Calculated properties

Within r²SCAN, Au3Al3Se5S (Cm) is found to have a VRH shear modulus G of 24.08 GPa, a Young's modulus E in the Hill approximation of 64.96 GPa, an energy of mixing ΔE_mix (reference states: AuAlS2 and AuAlSe2, both in space group R-3m) of 7.079 meV per atom, a Voigt-Reuss-Hill Poisson ratio ν_VRH of 0.349, a longitudinal sound speed in the polycrystalline material of 3.902 km/s and a speed of sound (shear waves, polycrystal) of 1.879 km/s.
Within GGA-PBEsol, a Sb_Se center (next to 3 Cu and 1 Si) in Cu2SiSe3 (Imm2) (substitution level 1/15) is found to have an energy of substitution of 1.6 eV.
Within HSE06, a (0 0 1)-oriented Mg2Sc2Co surface (I4/mmm) (t_film = 10.0 Å) is found to have a theoretical band gap Eg of 0.0 eV.
lanthanum orthoantimonate (C2/c) was studied in HSE06, where its theoretical band gap Eg equals 4.3 eV.
Nb6Mo5Pt (Immm) was studied in GGA-PBEsol, where its E_f equals -0.2 eV atom⁻¹.
Within SevenNet-l3i5 (machine-learned potential), a neutral In_Al center (site 4 of 4) in ordered In0.2Al0.8P0.8Sb0.2 (R3m) (40 atoms per supercell, pure elements as reference) is found to have a formation energy E_f of 0.7 eV.
Ca4Ga2Al (R-3m) was studied in MACE-MPA-0 (machine-learned potential), where its elastic constant C44 equals 20.40 GPa, its Voigt-Reuss-Hill Poisson ratio ν_VRH equals 0.219, its longitudinal sound speed in the polycrystalline material equals 4.409 km/s, its speed of sound (shear waves, polycrystal) equals 2.646 km/s and its Debye temperature (elastic) equals 286.9 K.
Within HSE06, a (1 0 0)-oriented orthorhombic SrCuO2 surface (t_film = 3.6 Å) (remark: doubtful: it includes the strain energy of another functional's geometry) is found to have a specific surface energy of 0.7 J/m².